Simulation summary

Compound	Case	Functional	Shortest distance from the molecule's C to the surface's Cu [Å]	Height of the precursor's Ru above the undisturbed layer's top heavy atom [Å]	Net Bader charge of the adsorbed molecule [e]
Cu(111) (clean surface)	bis(ethylcyclopentadienyl)ruthenium adsorbed on a full inhibitor layer of trichloro(propyl)silane (bound by Si(nPr)Cl3 → SiC3H7Cl2* + Cl*; 2.0 per nm²), less one molecule per cell,, supercell area of 1.48 nm²	r²SCAN+rVV10	2.61	0.3	0.07